Simulation summary

BP(110)/Si(110) heterostructure
functional: r2SCAN+rVV10 with HSE06 band edges
barrier height for holes going from BP to Si: 0.0854 eV
barrier height for electrons going from Si to BP: 0.920 eV

LaCrO₃(001)/NaMgF₃(001) heterostructure
functional: r2SCAN+rVV10 with HSE06 band edges
barrier height for holes going from LaCrO₃ to NaMgF₃: 4.14 eV
barrier height for electrons going from NaMgF₃ to LaCrO₃: -1.06 eV

P63mc BeO(10-10) on R-3m CuRhO2(11-20)
functional: r2SCAN+rVV10 with HSE06 band edges
barrier height for holes going from BeO to CuRhO₂: -3.16 eV
barrier height for electrons going from CuRhO₂ to BeO: 4.15 eV

Fm-3m K2Se(110) on R-3m RbLaSe2(10-14)
functional: r2SCAN+rVV10 with HSE06 band edges
barrier height for holes going from K₂Se to RbLaSe₂: -0.114 eV
barrier height for electrons going from RbLaSe₂ to K₂Se: -0.0234 eV

Ar(111)/Sb₂Te₃(0001) heterostructure
functional: r2SCAN+rVV10 with HSE06 band edges
barrier height for holes going from Ar to Sb₂Te₃: -6.19 eV
barrier height for electrons going from Sb₂Te₃ to Ar: 4.01 eV

Al₄CO₄(110)/AlN(10-10) heterostructure
functional: r2SCAN+rVV10 with HSE06 band edges
barrier height for holes going from Al₄CO₄ to AlN: 0.111 eV
barrier height for electrons going from AlN to Al₄CO₄: -0.325 eV

C2/m As2Te3(100) on P21/c Ba2TiO4(10-1)
functional: r2SCAN+rVV10 with HSE06 band edges
barrier height for holes going from As₂Te₃ to Ba₂TiO₄: 1.59 eV
barrier height for electrons going from Ba₂TiO₄ to As₂Te₃: -3.51 eV

P21/m ZrSe3(001) on P-1 CaGe2O5(10-1)
functional: r2SCAN+rVV10 with HSE06 band edges
barrier height for holes going from ZrSe₃ to CaGe₂O₅: 0.990 eV
barrier height for electrons going from CaGe₂O₅ to ZrSe₃: -2.73 eV

ZnGeAs₂(100)/Cu₂ZnSnS₄(100) heterostructure
functional: r2SCAN+rVV10 with HSE06 band edges
barrier height for holes going from ZnGeAs₂ to Cu₂ZnSnS₄: 0.538 eV
barrier height for electrons going from Cu₂ZnSnS₄ to ZnGeAs₂: 0.230 eV

Ba₄Sb₂O(001)/BeS(100) heterostructure
functional: r2SCAN+rVV10 with HSE06 band edges
barrier height for holes going from Ba₄Sb₂O to BeS: 3.30 eV
barrier height for electrons going from BeS to Ba₄Sb₂O: 0.177 eV

ZnSiAs₂(100)/Ca₃Ti₂O₇(100) heterostructure, coincidence cell 2
functional: r2SCAN+rVV10 with HSE06 band edges
barrier height for holes going from ZnSiAs₂ to Ca₃Ti₂O₇: 2.41 eV
barrier height for electrons going from Ca₃Ti₂O₇ to ZnSiAs₂: 0.0681 eV

P42/mnm SnO2(110) on Pn-3m SiC2N4(110)
functional: r2SCAN+rVV10 with HSE06 band edges
barrier height for holes going from SnO₂ to SiC₂N₄: 0.556 eV
barrier height for electrons going from SiC₂N₄ to SnO₂: -2.15 eV

ZnSnF₆(01-12)/SnO₂(101) heterostructure
functional: r2SCAN+rVV10 with HSE06 band edges
barrier height for holes going from ZnSnF₆ to SnO₂: -1.12 eV
barrier height for electrons going from SnO₂ to ZnSnF₆: 2.35 eV

Pnnm OsAs2(010) on Pmc21 InGaN2(100) [wurtzite (11-20)]
functional: r2SCAN+rVV10 with HSE06 band edges
barrier height for holes going from OsAs₂ to InGaN₂: 0.644 eV
barrier height for electrons going from InGaN₂ to OsAs₂: 0.304 eV

CaF₂(110)/PbSb₂O₆(11-20) heterostructure
functional: r2SCAN+rVV10 with HSE06 band edges
barrier height for holes going from CaF₂ to PbSb₂O₆: -2.97 eV
barrier height for electrons going from PbSb₂O₆ to CaF₂: 3.31 eV

WSe₂(0001)/MgPdF₆(0001) heterostructure
functional: r2SCAN+rVV10 with HSE06 band edges
barrier height for holes going from WSe₂ to MgPdF₆: 3.79 eV
barrier height for electrons going from MgPdF₆ to WSe₂: 0.969 eV

Pbam PbZrO3(011) on Pmn21 Cu3AsS4(010)
functional: r2SCAN+rVV10 with HSE06 band edges
barrier height for holes going from PbZrO₃ to Cu₃AsS₄: -1.01 eV
barrier height for electrons going from Cu₃AsS₄ to PbZrO₃: 1.55 eV

rhombohedral Ga₂O₃(10-11)/OsSi(100) heterostructure
functional: r2SCAN+rVV10 with HSE06 band edges
barrier height for holes going from Ga₂O₃ to OsSi: -3.53 eV
barrier height for electrons going from OsSi to Ga₂O₃: 0.307 eV

CsPbCl₃(100)/ZnGa₂Se₄(001) heterostructure, coincidence cell 2
functional: r2SCAN+rVV10 with HSE06 band edges
barrier height for holes going from CsPbCl₃ to ZnGa₂Se₄: 0.155 eV
barrier height for electrons going from ZnGa₂Se₄ to CsPbCl₃: -0.721 eV

InN(10-10)/InS(101) heterostructure
functional: r2SCAN+rVV10 with HSE06 band edges
barrier height for holes going from InN to InS: -1.14 eV
barrier height for electrons going from InS to InN: -2.34 eV

P-4m2 InGaSb2(100) [zincblende (110)] on Pm-3m TlBr(110)
functional: r2SCAN+rVV10 with HSE06 band edges
barrier height for holes going from InGaSb₂ to TlBr: 1.86 eV
barrier height for electrons going from TlBr to InGaSb₂: 0.118 eV

NaMgF₃(001)/trigonal SiO₂(10-10) heterostructure
functional: r2SCAN+rVV10 with HSE06 band edges
barrier height for holes going from NaMgF₃ to SiO₂: -1.26 eV
barrier height for electrons going from SiO₂ to NaMgF₃: 0.481 eV

SrF₂(110)/CuGaS₂(101) heterostructure
functional: r2SCAN+rVV10 with HSE06 band edges
barrier height for holes going from SrF₂ to CuGaS₂: -4.55 eV
barrier height for electrons going from CuGaS₂ to SrF₂: 2.33 eV

ZnWO₄(110)/Mg₃P₂O₈(011) heterostructure, coincidence cell 2
functional: r2SCAN+rVV10 with HSE06 band edges
barrier height for holes going from ZnWO₄ to Mg₃P₂O₈: -0.719 eV
barrier height for electrons going from Mg₃P₂O₈ to ZnWO₄: -3.62 eV

I-42d CuInSe2(110) on F-43m BP(110)
functional: r2SCAN+rVV10 with HSE06 band edges
barrier height for holes going from CuInSe₂ to BP: -0.124 eV
barrier height for electrons going from BP to CuInSe₂: -1.33 eV

Pnma Sb2S3(100) on Im-3 IrP3(110)
functional: r2SCAN+rVV10 with HSE06 band edges
barrier height for holes going from Sb₂S₃ to IrP₃: -1.45 eV
barrier height for electrons going from IrP₃ to Sb₂S₃: -0.362 eV

ferroelectric orthorhombic HfO₂(100)/KBr(100) heterostructure
functional: r2SCAN+rVV10 with HSE06 band edges
barrier height for holes going from HfO₂ to KBr: -0.836 eV
barrier height for electrons going from KBr to HfO₂: -0.312 eV

NaScO₂(0001)/hexagonal MoS₂(0001) heterostructure
functional: r2SCAN+rVV10 with HSE06 band edges
barrier height for holes going from NaScO₂ to MoS₂: 0.416 eV
barrier height for electrons going from MoS₂ to NaScO₂: 4.76 eV

In₂Ge₂O₇(010)/Gd₃NbO₇(111) heterostructure
functional: r2SCAN+rVV10 with HSE06 band edges
remark: 4f levels left out
barrier height for holes going from In₂Ge₂O₇ to Gd₃NbO₇: -1.97 eV
barrier height for electrons going from Gd₃NbO₇ to In₂Ge₂O₇: -2.35 eV

HgCdTe₂(001) [zincblende (100)]/LiH(100) heterostructure
functional: r2SCAN+rVV10 with HSE06 band edges
barrier height for holes going from HgCdTe₂ to LiH: 1.20 eV
barrier height for electrons going from LiH to HgCdTe₂: -2.33 eV

SrY₂O₄(100)/hexagonal MoTe₂(0001) heterostructure
functional: r2SCAN+rVV10 with HSE06 band edges
barrier height for holes going from SrY₂O₄ to MoTe₂: -0.464 eV
barrier height for electrons going from MoTe₂ to SrY₂O₄: 3.63 eV

Gd₃Ga₅O₁₂(110)/InAs(110) heterostructure
functional: r2SCAN+rVV10 with HSE06 band edges
remark: 4f levels left out
barrier height for holes going from Gd₃Ga₅O₁₂ to InAs: -2.30 eV
barrier height for electrons going from InAs to Gd₃Ga₅O₁₂: 2.61 eV